Q: What does DFT (LDA) give for L12 Pt<sub>3</sub>In (+1.6% biaxial strain in (111), no Poisson relaxation)?
A: The density of states within about 0.2 eV of the Fermi level is 0.754 states/eV per atom, the mean Fermi velocity is 3.958 10⁵ m/s, the energy relative to the unstrained cell is 12.50 meV/atom and the mean in-plane stress, positive in tension is 7.872 GPa.

Q: What does DFT-r2SCAN give for GdAuZn<sub>2</sub>Ga [I-4m2, no. 119]?
A: The density of states within about 0.2 eV of the Fermi level is 0.463 states/eV per atom, the spin polarisation near the Fermi level is -0.71 % and the largest spin moment on one atom is 7.207 μB.

Task: estimate the r²SCAN+rVV10 result for IrZn<sub>2</sub>Ge [P6<sub>3</sub>/mmc, no. 194].
Answer: density of states within about 0.2 eV of the Fermi level 0.183 states/eV per atom

Q: What does optB86b-vdW give for SbO<sub>2</sub>At [Cmcm, no. 63] (-2% (001) biaxial strain)?
A: The density of states within about 0.2 eV of the Fermi level is 0.311 states/eV per atom.

Task: estimate the WC result for Nb5Mo3 [P4/mmm] (+1% biaxial strain in the (100) plane).
Answer: density of states within about 0.2 eV of the Fermi level 0.799 states/eV per atom

Task: estimate the DFT-HSE06 result for rock-salt InSe [Fm-3m] (+1% uniaxial strain along [001]).
Answer: density of states within about 0.2 eV of the Fermi level 0.440 states/eV per atom, mean Fermi velocity 9.200 10⁵ m/s, energy relative to the unstrained cell 0.512 meV/atom and uniaxial stress, positive in tension 0.462 GPa

Task: estimate the OFR2 result for BaTaP<sub>2</sub> [R-3m, no. 166].
Answer: density of states within about 0.2 eV of the Fermi level 0.560 states/eV per atom and mean Fermi velocity 4.204 10⁵ m/s

Task: estimate the AM05 result for Mg<sub>2</sub>Zn<sub>2</sub>S<sub>3</sub>Te [Cmmm, no. 65] (at the lattice parameters of Mg<sub>2</sub>Cd<sub>2</sub>S<sub>3</sub>Te).
Answer: density of states within about 0.2 eV of the Fermi level 0.138 states/eV per atom

Task: estimate the DFT (LDA) result for MoRu<sub>2</sub>Al [P4/mmm, no. 123].
Answer: density of states within about 0.2 eV of the Fermi level 0.561 states/eV per atom and mean Fermi velocity 5.094 10⁵ m/s

Q: What does SOGGA give for ordered Be<sub>2</sub>Zr<sub>0.5</sub>Ti<sub>0.5</sub> [Immm, no. 71] (+1% biaxial strain in (001), no Poisson relaxation)?
A: The density of states within about 0.2 eV of the Fermi level is 0.562 states/eV per atom, the energy relative to the unstrained cell is 2.275 meV/atom and the mean in-plane stress, positive in tension is 2.997 GPa.

Q: What does BEEF-vdW give for SrAg<sub>2</sub>GaAl [Imm2, no. 44] (at the lattice parameters of SrAg<sub>2</sub>GaSn)?
A: The density of states within about 0.2 eV of the Fermi level is 0.471 states/eV per atom.

Q: What does DFT-PBEsol give for LaZr<sub>2</sub>Ir<sub>2</sub> [I4/mmm, no. 139] (at the lattice parameters of LaTa<sub>2</sub>Ir<sub>2</sub>)?
A: The density of states within about 0.2 eV of the Fermi level is 0.654 states/eV per atom, the Drude plasma energy (mean over directions) is 3.883 eV, the Drude plasma energy (in the basal plane) is 4.143 eV, the Drude plasma energy (along c) is 3.304 eV, the resistivity times mean free path, ρλ (mean over directions) is 15.15 10⁻¹⁶ Ω m² and the resistivity times mean free path, ρλ (in the basal plane) is 13.83 10⁻¹⁶ Ω m².